Task: estimate the PET-OMAD-S+D3(BJ) (machine-learned potential) result for the neutral Vac(S) defect (site 2 of 3) in W2S3Se (space group Pmn21) (24-atom cell, from the pure elements).
Answer: formation energy E_f 3.74 eV

Task: estimate the LDA result for the neutral Vac(Zr) defect in HfZrSi2O8 (space group I-4) (60-atom cell, from the pure elements) (remark: doubtful: it includes the strain energy of another functional's geometry).
Answer: formation energy E_f 17.36 eV

Task: estimate the MACE-MPA-0 (machine-learned potential) result for the neutral Ni(Co) defect in CoNi3 (space group I4/mmm) (32-atom cell, Ni-rich).
Answer: formation energy E_f -0.02 eV

Task: estimate the PBE+D3 result for the neutral Vac(Ge) defect (next to 3 C) in Ge3C (space group P3m1) (36-atom cell, Ge-rich) (remark: doubtful: it includes the strain energy of another functional's geometry).
Answer: formation energy E_f 1.01 eV

Task: estimate the SevenNet-0 (machine-learned potential) result for the neutral Vac(C) defect in niobium(IV) carbide (NbC) (space group F-43m) (32-atom cell, Nb-rich).
Answer: formation energy E_f 0.34 eV

Task: estimate the r2SCAN+D3(BJ) result for a neutral Sb vacancy in BaSb2O6 (space group P-31m) (27-atom cell, from the pure elements) (remark: doubtful: it includes the strain energy of another functional's geometry).
Answer: formation energy E_f 13.45 eV

Q: What does SevenNet-l3i5 (machine-learned potential) give for the neutral Vac(In) defect (site 2 of 3) in In3GaSe4 (space group P3m1) (32-atom cell, from the pure elements) (remark: doubtful: it includes the strain energy of another functional's geometry)?
A: The formation energy E_f is 1.66 eV.

Q: What does MACE-MPA-0 (machine-learned potential) give for the neutral Sc(Cu) defect in B2 ScCu (32-atom cell, Cu-rich)?
A: The formation energy E_f is 2.07 eV.

Q: What does PBE+D3 give for the neutral Al(Ga) defect in GaAlN2 (space group P3m1) (under -2% of biaxial strain in the (0001) plane, 36-atom cell, from the pure elements) (remark: doubtful: it includes the strain energy of another functional's geometry)?
A: The formation energy E_f is -2.08 eV.

Task: estimate the r2SCAN+D3(BJ) result for the neutral S(i) defect in Zn6S4SeTe (space group P3m1) (36-atom cell, from the pure elements) (remark: doubtful: it includes the strain energy of another functional's geometry).
Answer: formation energy E_f 1.68 eV

Q: What does PBEsol give for the neutral Vac(Si) defect in SnSi3Ge4 (space group P-43m) (32-atom cell, from the pure elements) (remark: doubtful: it includes the strain energy of another functional's geometry)?
A: The formation energy E_f is 1.59 eV.

Q: What does PBEsol give for the neutral H(i) defect in In3AlO6 (space group R3) (40-atom cell, from the pure elements)?
A: The formation energy E_f is 0.97 eV.

Task: estimate the PBE result for a neutral As-on-Al antisite in Ti2Pt2AlAs (space group Pmn21) (24-atom cell, from the pure elements) (remark: doubtful: it includes the strain energy of another functional's geometry).
Answer: formation energy E_f 0.48 eV

Q: What does MACE-MPA-0 (machine-learned potential) give for the neutral Vac(Zr) defect in HfZrN2 (space group P4/mmm) (under +1% of biaxial strain in the (001) plane, 32-atom cell, from the pure elements)?
A: The formation energy E_f is 2.45 eV.

Q: What does PET-OMAD-S (machine-learned potential) give for a neutral Rh-on-Sc antisite in ScRh3B (space group Pm-3m) (40-atom cell, from the pure elements)?
A: The formation energy E_f is 5.20 eV.

Q: What does AM05 give for the neutral Vac(S) defect in ScInCS (space group P3m1) (36-atom cell, from the pure elements) (remark: doubtful: it includes the strain energy of another functional's geometry)?
A: The formation energy E_f is 3.52 eV.

Q: What does PET-OMAD-S (machine-learned potential) give for the neutral Sb(In) defect in In2AlSb3 (space group I-4m2) (30-atom cell, from the pure elements)?
A: The formation energy E_f is 1.01 eV.

Q: What does PBE+D3(BJ) give for the neutral Vac(As) defect (site 2 of 2) in In4PAs2Sb (space group R3m) (32-atom cell, from the pure elements) (remark: doubtful: it includes the strain energy of another functional's geometry)?
A: The formation energy E_f is 2.22 eV.

Task: estimate the PBE result for a neutral Zr-on-Hf antisite in HfZrC2 (space group R-3m) (28-atom cell, from the pure elements).
Answer: formation energy E_f 0.15 eV

Task: estimate the SevenNet-l3i5 (machine-learned potential) result for a neutral O vacancy (next to 2 Hf and 1 Zr) in Hf2ZrTiO8 (space group Pm) (24-atom cell, from the pure elements).
Answer: formation energy E_f 5.72 eV

Q: What does rSCAN give for the neutral Vac(Al) defect in beta-lithium aluminide (space group Fd-3m) (32-atom cell, Al-rich) (remark: doubtful: it includes the strain energy of another functional's geometry)?
A: The formation energy E_f is 1.00 eV.

Task: estimate the PBEsol result for the neutral Cu(i) defect in Mg5S4Te (space group R-3m) (30-atom cell, from the pure elements).
Answer: formation energy E_f 1.81 eV

Task: estimate the LDA result for a neutral Al vacancy (site 3 of 4) in a sheet of Al8Te4SeS3 (32-atom cell, from the pure elements) (remark: doubtful: it includes the strain energy of another functional's geometry).
Answer: formation energy E_f 1.42 eV

Task: estimate the PBEsol result for a neutral O vacancy (site 6 of 6) in InGa3O6 (space group Cm) (30-atom cell, from the pure elements).
Answer: formation energy E_f 4.43 eV

Q: What does LDA give for a neutral Te vacancy (next to 6 Sb) in GeSb2SeTe3 (space group R3m) (under -1.5% of biaxial strain in the (0001) plane (on the ordered crystal's own axes), 28-atom cell, from the pure elements) (remark: doubtful: it includes the strain energy of another functional's geometry)?
A: The formation energy E_f is 1.94 eV.

Task: estimate the LDA result for the neutral Al(i) defect in wurtzite aluminium arsenide (space group P63mc) (36-atom cell, Al-rich) (remark: doubtful: it includes the strain energy of another functional's geometry).
Answer: formation energy E_f 2.68 eV

Q: What does PBEsol give for the neutral Vac(Pd) defect (site 1 of 2) in D024 ThPd3 (32-atom cell, Pd-rich)?
A: The formation energy E_f is 1.98 eV.

Q: What does PBE give for the neutral Vac(Se) defect in PtSeTe (space group P3m1) (27-atom cell, from the pure elements)?
A: The formation energy E_f is 1.43 eV.

Q: What does optB88-vdW give for a neutral Mo vacancy in WMoTe4 (space group P21/m) (24-atom cell, from the pure elements) (remark: doubtful: it includes the strain energy of another functional's geometry)?
A: The formation energy E_f is 1.73 eV.

Task: estimate the PBEsol result for the neutral Se(Pb) defect (site 1 of 3) in Pb5Se4Te (space group C2/m) (30-atom cell, from the pure elements).
Answer: formation energy E_f 2.03 eV

Task: estimate the r2SCAN result for a neutral Mn vacancy in CrMnO4 (space group Cmmm) (24-atom cell, from the pure elements) (remark: doubtful: it includes the strain energy of another functional's geometry).
Answer: formation energy E_f 8.80 eV

Task: estimate the MACE-MPA-0 (machine-learned potential) result for a neutral Sb vacancy (site 3 of 3) in GeBiSb3Te7 (space group P3m1) (36-atom cell, from the pure elements) (remark: doubtful: it includes the strain energy of another functional's geometry).
Answer: formation energy E_f 0.70 eV